DFT results

* orthorhombic Hf₂SiGeO₈ in Immm, orthorhombic: r2SCAN (remark: doubtful: it includes the strain energy of another functional's geometry) mixing enthalpy with respect to Cmmm HfGeO₄ and Cmmm HfSiO₄ 0.784 meV/atom